DFT results

Within r2SCAN+rVV10, GdHg8Zn7PSe8S7 [R3m] is found to have a ΔEf of -0.6 eV/atom.

Within r2SCAN meta-GGA, Ni3Ge2 [P-6m2] is found to have a ΔEf of -0.2 eV/atom.

Na2ScSbSe4 [R-3m] was studied in r2SCAN+rVV10, where its ΔEf equals -1.3 eV/atom.

Within r2SCAN+rVV10, Ba2PtSe [P6_3/mmc] is found to have a ΔEf of -1.5 eV/atom.